1. Pd3Se4 [R-3m], S substituting for Se (site 1 of 2), 1 in 16: HSE06+D3(BJ) substitution energy E_sub 0.12 eV
2. RuRh2Pd [No. 166], (10-10) slab, 7.7 Å thin film: GGA-PBEsol surface energy σ 2.71 J m-2